Simulation summary

We ran r²SCAN on Bi2OSr5Te (space group P4/mmm) (under 3 GPa) and found that its mean atomic volume is 31.4 A^3/atom.

We ran MGGAC on CTaTi2 (space group P63/mmc) (under 20 GPa) and found that its electronic DOS in a window of about ±0.2 eV centered on the Fermi energy is 0.738 states/eV per atom.

When TaW5Mo (space group Fmm2) (-3% biaxial strain in the (001) plane) is calculated with r²SCAN (remark: doubtful), the strain energy per atom is 50.33 meV atom⁻¹.

When IrS2 (iridium disulfide) (space group Pa-3) is calculated with r²SCAN, the Hill-averaged Poisson ratio is 0.264, the polycrystalline longitudinal sound velocity is 5.891 km s⁻¹, the transverse acoustic velocity vT in polycrystalline form is 3.337 km s⁻¹ and the Debye temperature (elastic) is 442.4 K.

We ran TM on Fe6PtPdNi2 (space group P4mm) (-4.5% biaxial strain in the (001) plane) and found that its magnetic moment per atom is 1.79 μ_B/atom.

When Fe3Co2Ni5 (space group P3m1) is calculated with MACE-MPA-0 (machine-learned potential) (remark: without LO-TO splitting), the highest-frequency Γ mode without LO–TO splitting is 276 cm⁻¹.

When Au5FePtRh (space group Pmm2) is calculated with r2SCAN+rVV10 (remark: doubtful: it includes the strain energy of another functional's geometry), the heat of formation is 0.06 eV atom⁻¹.

When Bi2O6Zn (space group Pnnm) (at the lattice parameters of NiBi2O6) is calculated with HSE, the strong-absorption onset (α = 10 μm⁻¹) is 1.304 eV, the reflectivity at 589 nm is 27.57 %, the refractive index at 589 nm is 2.795, the extinction coefficient k at 589 nm is 1.016, the refractive index at 193 nm is 1.642 and the extinction coefficient k at 193 nm is 0.755.

When Al4CoPtRh2 (space group R-3m) is calculated with GGA-PBEsol, the magnetic moment per atom is 0.12 μ_B/atom.

When W2SO5 (space group P4mm) (+3.6% shear strain between [001] and [110]) is calculated with HSE12, the calculated direct gap Eg,dir is 2.208 eV.

We ran r2SCAN+D3(BJ) on TaSn2Pt2Se10 (space group P-3m1) (+1.6% uniaxial strain along [1-100]) and found that its electronic DOS in a window of about ±0.4 eV centered on the Fermi energy is 0.204 states/eV per atom, its strain energy per atom is 2.184 meV atom⁻¹ and its axial stress under uniaxial loading (tensile positive) is 1.820 GPa.

We ran optB88-vdW on Ba2S3Zn (space group Pnma) ((001) in-plane biaxial strain of +1.6%) and found that its hole eff. mass (directional harmonic avg.) is 0.712 m0.